wurtzite AlN with Ca on 12.5% of the cation sites and Ge on 12.5% of the cation sites (stress-free, one quasi-random Al36Ca6Ge6N48 cell, single domain) was studied in DFT-PBEsol (remark: the same calculation in r2SCAN+rVV10 missed its lab check), where its d33 piezoelectric coefficient equals 7.0 pm/V, its d31 piezoelectric coefficient equals -3.0 pm/V, its d15 piezoelectric coefficient equals -4.4 pm/V and its clamped-film piezoelectric coefficient d33,f along c equals 4.89 pm/V.

Within DFT-r2SCAN, Sr-doped polar orthorhombic ZrO$_2$ (Pca2₁) with Sr on 6.25% of cation sites and charge-compensating vacancies on 3.12% of O sites (at zero stress, single quasirandom Zr$_{30}$Sr$_2$O$_{62}$ supercell without domain walls, tensor axes: 1 long axis, 3 along P (P = 0 in fluorite)) (remark: not checked against measurements) is found to have a d33 piezoelectric coefficient of -1.9 pm/V, a d31 piezoelectric coefficient of -2.0 pm/V, a d32 piezoelectric coefficient of -4.9 pm/V, a d15 piezoelectric coefficient of -6.3 pm/V, a d24 piezoelectric coefficient of 6.9 pm/V and a clamped-film piezoelectric coefficient d33,f along c of -4.06 pm/V.

wurtzite GaN with Zn on 4.17% of the cation sites and Hf on 4.17% of the cation sites (stress-free, one quasi-random Ga44Zn2Hf2N48 cell, single domain) was studied in DFT (LDA) (remark: the same calculation in r2SCAN+rVV10 missed its lab check), where its d33 piezoelectric coefficient equals 3.4 pm/V, its d31 piezoelectric coefficient equals -1.7 pm/V, its d15 piezoelectric coefficient equals -3.5 pm/V and its clamped-film piezoelectric coefficient d33,f along c equals 2.40 pm/V.

wurtzite Al0.67Sc0.33N with Ti on 4.17% of the cation sites and C on 4.17% of the anion sites (stress-free, one quasi-random Al30Sc16Ti2C2N46 cell, single domain) was studied in DFT-HSE06 (remark: the same calculation in r2SCAN+rVV10 missed its lab check), where its d33 piezoelectric coefficient equals 25.8 pm/V, its d31 piezoelectric coefficient equals -9.0 pm/V, its d15 piezoelectric coefficient equals -1.8 pm/V and its clamped-film piezoelectric coefficient d33,f along c equals 13.69 pm/V.